First-principles data

Zn3Ni6V2Ta (Cmmm)
functional: HSE06 hybrid DFT
calculated bandgap: 0.00 eV

GaPt2Mg4Ge, (11-20) film, thickness ≈ 11 Å, indices referred to the ordered cell, Cd substituted for the outermost Mg
functional: GGA-PBEsol
calculated bandgap: 0.00 eV

Sc5Cu4Al, (101) film, about 13 Å thick ({510} on the underlying cubic axes), with Au for the outermost Cu
functional: r2SCAN meta-GGA
calculated bandgap: 0.00 eV

MnWV6 (P4/mmm)
functional: r2SCAN meta-GGA
calculated bandgap: 0.00 eV